{"compound": "amorphous indium gallium zinc oxide with an atomic ratio of In:Ga:Zn = 2:3:1", "system": "O atom (bonded to 1 In and 2 Ga; 3.75 Å from the defect) at interstitial H (charge -1; as H on metal; nearest metals Zn at 1.6 Å, Ga at 1.9 Å, Zn at 2.3 Å, Ga at 2.8 Å and Ga at 3.0 Å)", "method": "DFT (r2SCAN)", "remark": "such values missed their lab check; a learned potential made the glass; usually not the lowest form at this charge", "quadrupole coupling C_Q of ¹⁷O [MHz]": 6.22, "field-gradient asymmetry η": 0.29}
{"compound": "reaction Mo(HN(CH3)2)(N(CH3)2)(NH2)* → Mo(N(CH3)2)(NH2)* + HN(CH3)2* on Mo/N-terminated β-Mo2N(001)", "method": "RPBE//rev-vdW-DF2", "remark": "only an estimate, as no saddle converged", "activation barrier from the adsorbed reactant [eV]": 0.62}
{"compound": "Th3P4-type La3Te4", "system": "structure optimized with r2SCAN", "method": "PBEsol + Boltzmann transport with a constant mean free path", "remark": "the same calculation in r2SCAN missed its lab check; without dispersion, so weakly bound layers or chains may lie too far apart", "apparent carrier density from the size of the mean Hall coefficient at 295 K [×10²² cm⁻³]": 0.469, "Hall mobility at 295 K per nm of mean free path [cm²/(V s)]": 4.50}
{"compound": "4H-SiC", "system": "O–O complex (O(C)–O(i)), 4H polytype, charge 0, on the C site with 4 Si at 1.89 Å, atom: Si with 1 O at 1.62 Å and 3 C at 1.85 to 1.90 Å, 1.6 Å from the defect", "method": "DFT (r2SCAN)", "Bader charge of Si (ground state) [e]": 2.87, "change in the Bader charge of Si (from the perfect crystal) [e]": 0.13}
{"compound": "OH-terminated α-cristobalite SiO2(101) bearing 4.9 single Si–OH groups per square nanometer", "system": "C atom (in C4H11OSi; bonded to 3 H and C) of the adsorbed product of the step O-H* + SiMe3(OEt) → O-SiMe2(OEt)* + CH4, surface coverage 0.61 nm⁻²", "method": "PBEsol ΔSCF on r2SCAN+rVV10 geometries", "remark": "its lab check passed, but had no case like this; the product may have lower forms", "core-level C 1s binding energy (from the vacuum level of the adsorbate-free surface, calibrated to one measured line) [eV]": 290.70}
{"compound": "Ti3Al", "space_group": "P63/mmc", "system": "Ti randomly substituted for Al, defect-to-lattice-site ratio 6.2:100, corresponding to 25% of the aluminum positions", "method": "DFT (PBEsol)", "root-mean-square displacement of the atoms from their lattice sites [Å]": 0.03, "largest principal strain against the perfect crystal at equal volume (in any cell, uncertain by up to 2 points) [%]": 0.3}
{"compound": "SiH4 on the bare GaAs(110) surface", "system": "molecularly adsorbed at 0.74 per nm²", "method": "HSE06-D3//r2SCAN+rVV10", "remark": "the same calculation in r2SCAN+rVV10 missed its lab check", "adsorption energy (negative if bound) [eV]": -0.47}
{"compound": "Tb-substituted polar orthorhombic HfO2 with Tb on 12.5% of cation sites and 3.12% of the O sites vacant to compensate it", "system": "fully relaxed, single Hf28Tb4O62 SQS", "method": "DFT (r2SCAN)", "remark": "not checked against measurements", "mean optical permittivity": 4.59}